At the rSCAN level, Hf1 Si1 (space group P6_3/mmc) (remark: doubtful: it includes the strain energy of another functional's geometry) shows an energy relative to the Pnma structure of 641.8 meV/atom.